The reaction Ga-O-H* + Ti(OMe)4 → Ga-O-Ti(OMe)3* + MeOH (next cycle's ligand exchange; following O-H* + GaMe3 → O-GaMe2* + CH4 and then O-GaMe2* + H2O → O-GaMe(OH)* + CH4 and then O-GaMe(OH)* + H2O → O-Ga(OH)2* + CH4; the grafted Ga is bonded to one O and one OH of the surface) on α-cristobalite SiO2(101) with 4.9 single silanols per nm² (1.63 nm² cell) was studied in HSE06-D3(BJ)//r2SCAN+rVV10 with a ωB97M-V cluster correction (remark: r2SCAN+rVV10 missed its lab check on barriers; other bonds change too; the reference surface relaxed to a lower form; the starting fragment isn't quite the equation's), where its activation barrier (from the adsorbed state) equals 0.47 eV and its overall barrier (largest rise from any state to a later one, desorption included) equals 1.44 eV.
The reaction Si-H* + GaEt3 → Si-Et* + GaHEt2 (ligand's swap with surface hydrogen) on Si(100)-2×1 fully terminated by H–Si–Si–H dimers (calculated in a cell of 1.18 square nanometers) was studied in r2SCAN+rVV10 (remark: not checked against measurements), where its activation barrier (from the adsorbed state) equals 1.09 eV, its transition-state energy (relative to the separated reactants) equals 0.47 eV, its reverse barrier (from the adsorbed products) equals 1.13 eV and its overall barrier (largest rise from any state to a later one, desorption included) equals 1.09 eV.
The etch step CF4(g) → CF2 (on 1 N) + 2 F (each on 1 Si), with the surface's Si-N formed (CF4 breaking its C-F bond) on bare (0001) surface of β-Si3N4 (simulation cell with a 1.50 nm² cross-section parallel to the surface) was studied in HSE06-D3(BJ)//r2SCAN+rVV10 (remark: not checked against measurements; the surface is metastable, as it has a lower form), where its activation barrier (from the adsorbed state) equals 0.95 eV, its transition-state energy (relative to the separated reactants) equals 0.68 eV, its reverse barrier equals 5.35 eV and its overall barrier (largest rise from any state to a later one) equals 0.95 eV.
Within rev-vdW-DF2//r2SCAN+rVV10, the etch step (*Ge)SiF3 → *GeF + SiF2(g) (SiF2 leaving) on slab of Ge(111) whose top-layer atoms are each capped with one H (computational cell spanning 1.25 nm² in the surface plane) (remark: r2SCAN+rVV10 missed its lab check on barriers; the saddle may be that of another motion) is found to have an activation barrier of 2.47 eV, a reverse barrier (from the adsorbed products) of 0.12 eV and an overall barrier (largest rise from any state to a later one, desorption included) of 2.68 eV.